Calculated properties

Within r²SCAN, Ra₂LaMoO₆ [Fm3̄m] is found to have a bulk modulus B0 of 134 GPa.

Within SevenNet-0 (machine-learned potential), ordered Ca₀.₅Sr₁.₅Zn [P4mm] is found to have a bulk modulus B0 of 17 GPa.

Within GGA-PBEsol, Cd₂YBiO₆ [R3] is found to have a bulk modulus B0 of 140 GPa.

Within PET-OMat-S (machine-learned potential), In₂Al₄N₅P [P3m1] is found to have a bulk modulus B0 of 134 GPa.

Within rVV10, HfZrS₃Te [P3m1] is found to have a bulk modulus B0 of 36 GPa.

Within PET-MAD-S 1.6 (machine-learned potential), KAuI₂ [P6₃/mmc] (remark: doubtful: it relaxed to a cell whose proportions differ from the given one's by over 8%) is found to have a bulk modulus B0 of 8 GPa.

MgPbSn₂Te₄ [P2/m] was studied in PET-OMAD-S (machine-learned potential), where its bulk modulus B0 equals 42 GPa.

CdIrZn₂ [I4̄m2] was studied in PET-OMat-S (machine-learned potential), where its bulk modulus B0 equals 134 GPa.

MgPtCu₂ [P4/mmm] was studied in GGA-PBEsol, where its bulk modulus B0 equals 150 GPa.

LaPdGa₂Si [Imm2] was studied in HSE, where its bulk modulus B0 equals 101 GPa.

PdAg₂Ga [Fmmm] was studied in PET-OMat-S (machine-learned potential), where its bulk modulus B0 equals 100 GPa.

Hg₅SSeTe₃ [R3m] was studied in Stillinger-Weber (force field), where its bulk modulus B0 equals 48 GPa.

Na₂SnGeI₆ [R3] was studied in HSE, where its bulk modulus B0 equals 5 GPa.

LaZn₂P₂ [I4/mmm] was studied in GGA-PBEsol, where its bulk modulus B0 equals 89 GPa.

EuCa₂Zn₂ [Cmmm] was studied in HSE, where its bulk modulus B0 equals 23 GPa.

Ba₂CaAu [Amm2] was studied in GGA-PBEsol, where its bulk modulus B0 equals 17 GPa.

ordered Sr₀.₅Ca₁.₅Zn [P4mm] was studied in BLYP, where its bulk modulus B0 equals 27 GPa.

Within GGA-PBEsol, LiAgB2Te4 [I-4] is found to have a bulk modulus B0 of 55 GPa.

Mg3Ir2RhGa3 [P-62m] was studied in GGA-PBEsol, where its bulk modulus B0 equals 134 GPa.

Within GGA-PBEsol, KInSe₂ [I4̄m2] is found to have a bulk modulus B0 of 30 GPa.

Within PET-OMat-S (machine-learned potential), Nb₄Mn [I4/m] is found to have a bulk modulus B0 of 178 GPa.

Within GGA-PBEsol, Y₂CoSn₃ [Cm] is found to have a bulk modulus B0 of 82 GPa.

Mo7Ag [P4/mmm] was studied in MACE-MPA-0 (machine-learned potential), where its bulk modulus B0 equals 235 GPa.

Within rigid-ion Morse (force field), Ca₂GeO₄ [Ama2] is found to have a bulk modulus B0 of 77 GPa.